Simulation summary

C40 TaSi2 [No. 181] by r²SCAN+D4 => magnetic moment 0.00 μB per atom
Fe2SiO4 [Pnma] by HSE06 hybrid DFT (remark: in its own antiferromagnetic order) => magnetic moment 0.00 μB per atom